Calculated properties

[rev-vdW-DF2] hydroxylated monoclinic HfO2(-111), with 2.3 terminal OH and 2.3 bridging OH per nm², band of the bend of OH bonded to two Hf (mixed with the torsion of OH bonded to Hf; the 4th highest in wavenumber of 5 such; one mode per cell) at the reacting site after the step O-H* + HfI4 → O-HfI3* + HI, 1.3 nm² cell (remark: not checked against measurements; the product may have lower forms): out-of-plane IR intensity per cell = 4.1 km/mol
[DFT-PBEsol] OH-terminated α-cristobalite SiO2(101) with 4.9 single Si-OH groups per nm², band of the bend of OH bonded to Hf and Si (one mode per cell) at the reacting site after the step O-HfCl3* + H2S → O-HfCl2(SH)* + HCl (earlier: HfCl4 binds at O-H and loses Cl as HCl), 1.6 nm² per periodic cell (remark: not checked against measurements; the product may have lower forms; rough, from few k-points): integrated IR absorption intensity per cell, summed over both in-plane polarisations = 110 km/mol
[DFT-PBEsol] clean 2×1-reconstructed Si(001) surface, band of the bend of GeH bonded to three Si (2 modes per cell) at the reacting site after the step PH3(g) → PH2* + H* (at the two atoms of one dimer (bare Si and bare Ge)), 2.4 nm² per periodic cell (remark: not checked against measurements; the product may have lower forms): out-of-plane IR intensity per cell = 0.0 km/mol
[r²SCAN+rVV10] β-Si3N4(0001) with surface densities of 6.0 nm⁻² for NH2 and 6.0 nm⁻² for NH, band of the Mo-F stretch of F bonded to Mo (2 modes per cell) at the reacting site after the step N-MoF5* + N2H4 → N-MoF4(NHNH2)* + HF (earlier: MoF6 binds at N-H and loses F as HF; one surface proton had also moved), 1.5 nm² per periodic cell (remark: not checked against measurements; the product may have lower forms; less sure, as it couples to atoms that were held): out-of-plane IR intensity per cell = 1.0 km/mol
[DFT-PBEsol] germanium (100)-(2×1) surface with one OH group and one hydrogen atom per dimer and the groups lined up on one side of the row, band of the symmetric C-H stretch of CH3 bonded to N (6 modes per cell) at the reacting site after the step O-H* + Hf(NMe2)4 → O-Hf(NMe2)3* + HNMe2, 1.3 nm² per periodic cell (remark: not checked against measurements; the product may have lower forms; rough, from few k-points): integrated IR absorption intensity per cell, summed over both in-plane polarisations = 700 km/mol
[r²SCAN+rVV10] bare α-Al2O3(0001), band of the symmetric C-H stretch of CH3 bonded to Si (3 modes per cell) at the reacting site after the step SiMe3(NMe2) → SiMe3* + NMe2*, 1.4 nm² cell (remark: not checked against measurements; the product may have lower forms): out-of-plane IR intensity per cell = 16 km/mol
[r²SCAN+rVV10] uncovered (0001) face of ruthenium, band of the C-H stretch of CH3 bonded to N (the 5th highest in wavenumber of 5 such; one mode per cell) at the reacting site after the step Hf(NMe2)4 → Hf(NMe2)3* + NMe2*, 1.0 nm² per periodic cell (remark: not checked against measurements; the product may have lower forms): out-of-plane IR intensity per cell = 1.3 km/mol
[r²SCAN+rVV10] AlN(10-10) fully covered with Al–NH2 and N–H groups (one adsorbate per top-layer Al or N), band of the rock of NH2 bonded to Al (3 modes per cell) at the reacting site after the step N-H* + MoO2Cl2 → N-MoO2Cl* + HCl, 0.9 nm² per periodic cell (remark: not checked against measurements; the product may have lower forms; less sure, as it couples to atoms that were held): out-of-plane IR intensity per cell = 10 km/mol
[DFT-PBEsol] clean Si0.75Ge0.25(001)-2×1, band of the rock of SiH2 bonded to two Si (mixed with the motion of the slab's own bonds; torsion of SiH2 bonded to Si; the lower in wavenumber of 2 such; one mode per cell) at the reacting site after the step Si2H6(g) → Si2H5* + H* (at the two atoms of one dimer (bare Si and bare Si)), 2.4 nm² cell (remark: not checked against measurements; the product may have lower forms; less sure, as it couples to atoms that were held; rough, from few k-points): integrated IR absorption intensity per cell, summed over both in-plane polarisations = 6.7 km/mol